1. α-cristobalite SiO2(101) with 4.9 single silanols per nm², reaction O-H* + Ni(EtCp)2 → O-Ni(EtCp)* + EtCpH (first ligand exchange), 1.63 nm² cell: r2SCAN+rVV10 length of the new Ni-O bond in the product 1.81 Å